DFT results

crystal, system, method, remark, stable charge state across the a-InGaZnO4 band gap [e]
oxygen vacancy with 2 incorporated hydrogen atoms near the interface of amorphous SiO2 on amorphous InGaZnO4, 0.7 Å into the amorphous InGaZnO4 from interface 2, HSE06, one site in one model; shallow levels aren't counted; the passivant doesn't stay bonded at the defect; includes a wider rearrangement of the stack; its depth differs with its charge, 4
interstitial H near the interface of amorphous Al2O3 on amorphous InGaZnO4, "0.4 Å into the amorphous InGaZnO4 from interface 2, bonded to 1 O at charge +1, bonded to 1 In at charge -1", HSE06, one site in one model; shallow levels aren't counted, 1